DFT results

Task: estimate the r²SCAN+rVV10 result for a gain peak (mostly the antisymmetric deformation of CH3 bonded to C) in the infrared difference spectrum (after less before, reacting groups only, field normal to the surface, 20 cm-1 line width) of the step Si-H* + Si(nPr)Cl3 → Si-Si(nPr)Cl2* + HCl on 2×1-reconstructed (100) face of silicon with one hydrogen atom chemisorbed on every dimer atom (in-plane cell area of 1.2 nm²) (remark: the product may have lower forms).
Answer: harmonic wavenumber 1486 cm-1

Q: What does r²SCAN+rVV10 give for the band of the bend of CH bonded to two C and Ru (the 2nd highest in wavenumber of 5 such; one mode per cell) at the reacting site after the step O-H* + RuCp2 → O-Ru(C5H5)* + CpH on α-cristobalite SiO2(101) with 4.9 single silanols per nm² (1.6 nm² cell) (remark: such values missed their lab check in r2SCAN+rVV10; the product may have lower forms)?
A: The harmonic wavenumber is 1257 cm-1 and the harmonic wavenumber with D in place of H is 986 cm-1.